When the (001) face of alpha-trititanium pentaoxide (slab thickness = 9.9 Å) is calculated with GGA-PBEsol, the work function is 3.2 eV.
We ran GGA-PBE on the (11-20) face of Nb3VC2N2 in P-6m2 (slab thickness = 9.1 Å) and found that its work function is 3.5 eV.
We ran GGA-PBEsol on the (10-10) face of HfTaC2 in R-3m (slab thickness = 5.5 Å) and found that its work function is 4.2 eV.
When the (010) face of W2MoGe3Si3 in Cm (slab thickness = 9.3 Å) is calculated with rev-vdW-DF2, the work function is 4.7 eV.
When the (0001) face of hcp lutecium (slab thickness = 10.7 Å) is calculated with r2SCAN+D3(BJ), the work function is 3.5 eV. When Lu (P63/mmc) is measured, the work function is 3.15 eV.
When the (110) surface of PtPdZn2 in Cmcm (10.4 Å film) is calculated with GGA-PBEsol, the work function is 4.8 eV.
When the (100) surface of WRuN in P4/nmm (5.7 Å film) is calculated with GGA-PBE (remark: doubtful: the cells may differ in a second way, such as a distortion that only some of them made, so their differences needn't come from the stated change), the work function is 5.0 eV.
We ran GGA-PBEsol on the (11-20) face of Nb2CN in R-3m (slab thickness = 4.7 Å) and found that its work function is 3.9 eV.